DFT results

HSE06 hybrid DFT gives Tl₄UO₅ (space group I4/m, #87) a theoretical lowest direct bandgap of 2.77 eV.
a learned potential, which relaxed it where DFT didn't predicts that BeTeCl2 (space group I-4m2) has a MLIP-relaxed volume of 22.57 Å3/atom, a ML-potential formation energy at its own relaxed geometry of -1.229 eV atom⁻¹ and an energy above hull (E_hull) from relaxation with only a machine learning interatomic potential of 61 meV atom⁻¹.
r²SCAN+D4 predicts that CeHg3Se2F6 (space group P-3m1) has a density of 6.34 g cm⁻³ and an energy above the convex hull of competing phases of 63 meV atom⁻¹.
r2SCAN meta-GGA gives Hf₄Sn₂B₂C (space group R-3m, #166) a r2SCAN square-wire resistivity ρ (w = 8 nm, T = 300 K) of 27.4 μΩ-cm.